Simulation summary

Calculations on Pb4STeSe2 [P4/mmm] with DFT (LDA) (remark: doubtful: it includes the strain energy of another functional's geometry) yield an energy relative to the composition-weighted average of Pb4STe3 and Pb4SSe3 in their P4/mmm forms of 11.7 meV/atom.